{"formula": "CuSnBiSe3", "sg": "P21/m", "case": "(010) surface, 8.1 Å film", "xc": "DFT (PBEsol)", "surface energy [J/m²]": 0.32}
{"formula": "InBi2S4Cl(010)", "sg": "C2/m, no. 12", "case": "9.7 Å thick", "xc": "mBEEF", "remark": "doubtful: it includes the strain energy of another functional's geometry", "surface energy [J/m²]": 0.39}
{"formula": "Ni3Ta2Ge(10-10)", "sg": "P63/mmc, no. 194", "case": "4.2 Å thick", "xc": "DFT (PBEsol)", "surface energy [J/m²]": 2.81}
{"formula": "CuY3O(100)", "sg": "Cmcm, no. 63", "case": "3.6 Å thick", "xc": "DFT (PBEsol)", "surface energy [J/m²]": 1.07}
{"formula": "MnCs2Br6(111)", "sg": "Fm-3m, no. 225", "case": "12.2 Å thick", "xc": "BLYP", "remark": "doubtful: it includes the strain energy of another functional's geometry", "surface energy [J/m²]": 0.06}
{"formula": "AgAuScY(110)", "sg": "P4mm, no. 99", "case": "4.9 Å thick", "xc": "TM", "remark": "doubtful: it includes the strain energy of another functional's geometry", "surface energy [J/m²]": 1.29}
{"formula": "IrV2C(11-20)", "sg": "R3m, no. 160", "case": "5.6 Å thick", "xc": "hybrid DFT (HSE06)", "remark": "doubtful: it includes the strain energy of another functional's geometry", "surface energy [J/m²]": 3.44}
{"formula": "Au6Pd3Mn2(001)", "sg": "C2/m, no. 12", "case": "9.8 Å thick", "xc": "WC", "remark": "doubtful: it includes the strain energy of another functional's geometry", "surface energy [J/m²]": 1.83}